Simulation summary

r2SCAN meta-GGA predicts that the (11-20) BaSrPBr surface (space group R3m) (film thickness 6.8 Å) has an E_vac − E_CBM of 2.08 eV.